At the r2SCAN+rVV10//rev-vdW-DF2 level, the reaction Al(CH3)2* → Al(CH3)* + CH3* on Al/Co-terminated CoAl(110) precovered with 14.3 Al per nm² (0.91 nm² cell) (remark: the same calculation in rev-vdW-DF2 missed its lab check on clean surfaces' barriers; an adsorbed state may be short-lived; no saddle, as the path falls straight to the products; the slab's lower magnetic state isn't used; the top lies below the separated reactants or products) shows an energy of the proposed path's top above the adsorbed reactant of -0.09 eV. According to B3LYP-D4/C-PCM, the third transition state in the aqueous cleavage of the Si-C bond of SiF3-CH=CH2 (a cluster model of a low-k film, as made or after a plasma) by F⁻ (3 further explicit waters, etchant at 1 mol/L, associative path; at this point: Si-C breaks and H transfer) has a Si-C distance (bond to the leaving group) of 2.135 Å and a magnitude of the imaginary frequency of 1364 cm-1. According to HSE06 on r2SCAN geometries, an O atom (bonded to 2 In and 2 Zn at 2.03 to 2.32 Å) in amorphous oxide with a metal composition of In:Ga:Zn = 2:1:3 (defect-free, melt-quenched sample 6) (remark: such values missed their lab check; a learned potential made the glass) has a quadrupole coupling C_Q of ¹⁷O of -2.71 MHz. According to rev-vdW-DF2, an ordered monolayer of the phosphonic acid C6H7O3P (R-PO(OH)2 → RPO3H* + ½ H2, R = phenyl) on bare (111)-oriented platinum surface (surface density 5 molecules per nm², 2 in each cell) (remark: not checked against measurements) has a work function of the uncoated surface of 5.97 eV. At the HSE06 ΔSCF on r2SCAN geometries level, C on As's site next to Si on Ga's site in zinc-blende GaAs (F-43m) (charge 0, atom: Ga with 1 C at 2.10 Å and 3 As at 2.50 to 2.53 Å, 2.1 Å from the defect) (remark: such values missed their lab check, which had only other elements; one k-point can split like atoms by about 0.3 eV) shows a core-level Ga 2p binding-energy shift (relative to the perfect crystal) of 0.04 eV. At the PBEsol on r2SCAN geometries level, vacancy-mediated migration of Sc in niobium trialuminide (NbAl3) (I4/mmm) (on the Al sublattice, in a pair with one Al vacancy) (remark: the same calculation in r2SCAN missed its lab check) shows an activation energy of diffusion at a fixed vacancy concentration of 1.19 eV. At the HSE06 on r2SCAN geometries level, an O atom (bonded to 2 In and 1 Zn; 3.58 Å from the defect) at an O vacancy (charge +2; the missing O was bonded to 1 In, 1 Ga and 1 Zn; nearest metals Ga at 1.9 Å, Zn at 2.1 Å, In at 3.0 Å, In at 3.1 Å and In at 3.4 Å) in amorphous oxide with a metal composition of In:Ga:Zn = 1:2:1 (remark: such values missed their lab check; a learned potential made the glass; the structure isn't a minimum in HSE06; includes a lasting rearrangement of the glass) shows a quadrupole coupling C_Q of ¹⁷O of 5.93 MHz. At the r2SCAN on HSE06 geometries level, a defect pair of Y on the Hf site and Si on the Hf site in ferroelectric orthorhombic hafnium oxide (charge 0, spin 1/2, about C1 symmetry, nucleus: O with 1 Si at 1.71 Å and 3 Hf at 2.28 to 2.72 Å, 2.53 Å from the atom with the most spin) (remark: a lower, rearranged state exists; the electron may be partly the host's own; in a test radical the isotropic part was over 25% off the all-electron value) shows an isotropic ¹⁷O hyperfine coupling a of -7.28 MHz and an axial ¹⁷O hyperfine coupling b (A∥ = a + 2b) of -5.87 MHz.